Simulation summary

Calculations on tetragonal NbHf2ScO8 (I-4m2, No. 119) with MACE-MPA-0+D3(BJ) (machine-learned potential) yield a lowest zone-centre optic mode frequency (negative when imaginary) of -106.5 cm⁻¹. With DFT-HSE06, we obtain for monoclinic Y2Ba2O5 (P21/c, No. 14) (remark: doubtful: the cell's symmetry or starting geometry may have kept it from a lower structure) a calculated band gap of 4.23 eV.